4H-SiC [P63mc], Be on Si's site next to Mg on Si's site, 4H polytype, charge 0, spin 1, on the hexagonal site of Si and the hexagonal site of Si, about C1 symmetry, nucleus: C with 3 Si at 1.85 to 1.87 Å and 1 Mg at 2.13 Å, with the most spin, mean of 2 alike by PBEsol on HSE06 geometries (remark: may be spin-contaminated) → isotropic HFCC for ¹³C 10.8 MHz, ¹³C anisotropic hyperfine parameter b (A∥ = a + 2b) 14.9 MHz, Voronoi spin population of the atom 0.332 electrons
diamond (C), Cd at a substitutional site, charge -1, spin 1/2, about C3v symmetry, nucleus: C with 4 C at 1.54 to 1.57 Å, 4.7 Å from the atom with the most spin, mean of 3 alike by hybrid DFT (HSE06) → isotropic HFCC for ¹³C 4.81 MHz, ¹³C anisotropic hyperfine parameter b (A∥ = a + 2b) 0.45 MHz, Voronoi spin population of the atom 0.004 electrons, spin-up minus spin-down s occupation in the atom's PAW sphere 0.001 electrons, site-projected net spin of p character (PAW sphere) 0.002 electrons